Ba3HfTi2O9 [P-3m1], Ga substituting for Ti, 1 in 6 / GGA-PBEsol (remark: doubtful) / total magnetization of the cell: 0.988 Bohr magnetons
manganese dicyanamide [P4_2/mnm], boron substitutional on carbon (B_{C}), doped with 12.5% boron / vdW-DF2 (remark: not the ground state) / total magnetization of the cell: 9 Bohr magnetons / maximum spin magnetic moment on a single atom: 4.419 Bohr magnetons
β-silicon nitride [P6_3/m], rhodium substitutional on silicon (Rh_{Si}), 1-in-18 replacement / LDA / total magnetization of the cell: 1 Bohr magnetons / maximum spin magnetic moment on a single atom: 0.348 Bohr magnetons
α-germanium nitride, boron substitutional on germanium (B_{Ge}) (site 2 of 2), 1-in-12 replacement / GGA-PBEsol (remark: doubtful) / total magnetization of the cell: 0.500 Bohr magnetons / maximum spin magnetic moment on a single atom: 0.110 Bohr magnetons
scandium oxyfluoride [P4_12_12], chlorine substitutional on oxygen (Cl_{O}), doped with 12.5% chlorine / r²SCAN / total magnetization of the cell: 1 Bohr magnetons / maximum spin magnetic moment on a single atom: 0.303 Bohr magnetons
Ra2CaSeO6 [Fm-3m], neutral radium vacancy defect (Vac_{Ra}), 40-atom host supercell / LAK / total magnetization of the cell: 2 Bohr magnetons / maximum spin magnetic moment on a single atom: 0.088 Bohr magnetons
ordered Cs1.5Rb0.5AuSb [Pm], selenium substitutional on antimony (Se_{Sb}) (site 2 of 2), 1-in-8 replacement / HSE (remark: doubtful) / total magnetization of the cell: 1 Bohr magnetons
Tl2ZrBr6 [R-3], Pb substituting for Tl, 1 in 8 / HLE17 / total magnetization of the cell: 1 Bohr magnetons / maximum spin magnetic moment on a single atom: 0.239 Bohr magnetons
ordered HfSnS2.5Se1.5 [P3m1], arsenic substitutional on sulfur (As_{S}) (site 4 of 5), 1-in-15 replacement / r2SCAN+D3(BJ) (remark: doubtful: the moment doesn't fit the electron count, so bands are partly filled on this k-mesh) / total magnetization of the cell: 0.750 Bohr magnetons / maximum spin magnetic moment on a single atom: 0.126 Bohr magnetons
Cs3MnI5 [I4/mcm], neutral iodine vacancy defect (Vac_{I}) (next to 6 Cs), 36-atom host supercell / r²SCAN / total magnetization of the cell: 19 Bohr magnetons / maximum spin magnetic moment on a single atom: 4.374 Bohr magnetons
TlGeVCl6 [P312], neutral Li interstitial, 27-atom cell / LC-ωPBE / total magnetization of the cell: 7 Bohr magnetons
cubic pyrochlore calcium pyrotantalate, arsenic substitutional on oxygen (As_{O}) (next to 4 Ca), 1-in-28 replacement / GGA-PBEsol / total magnetization of the cell: 1 Bohr magnetons / maximum spin magnetic moment on a single atom: 0.355 Bohr magnetons
zircon-type scandium vanadate [I4_1/amd], tellurium substitutional on vanadium (Te_{V}), 1-in-8 replacement / r2SCAN+rVV10 / total magnetization of the cell: 1 Bohr magnetons / maximum spin magnetic moment on a single atom: 0.159 Bohr magnetons
Li4OsH6 [R-3c], rhodium substitutional on osmium (Rh_{Os}), 1-in-4 replacement / optB88-vdW (remark: doubtful) / total magnetization of the cell: 0.407 Bohr magnetons / maximum spin magnetic moment on a single atom: 0.113 Bohr magnetons
Al6C3N2 [R-3m], arsenic substitutional on aluminum (As_{Al}) (next to 3 C), 1-in-18 replacement / r²SCAN (remark: doubtful: the moment doesn't fit the electron count, so bands are partly filled on this k-mesh) / total magnetization of the cell: 0.688 Bohr magnetons / maximum spin magnetic moment on a single atom: 0.037 Bohr magnetons
LaGe2TaO8 [I-4], Al substituting for Ge (site 1 of 2), 1 in 4 / r2SCAN+rVV10 / total magnetization of the cell: 0.998 Bohr magnetons / maximum spin magnetic moment on a single atom: 0.236 Bohr magnetons